First-principles data

1. SrAu2ZnSn in I-4m2, No. 119, (112) slab, terminated by Au over SrZnSn: r2SCAN work function 3.76 eV
2. In4As3Te in I-42m, No. 121, (102) slab, terminated by In over In2As3Te: r²SCAN+rVV10 work function 4.07 eV
3. HfMn6Sn6 in P6/mmm, No. 191, (0001) slab, terminated by half a plane of Sn over Sn: r2SCAN work function 4.60 eV
4. Y3Ir2 in I4/mcm, No. 140, (101) slab, terminated by Ir over YIr: r2SCAN work function 3.28 eV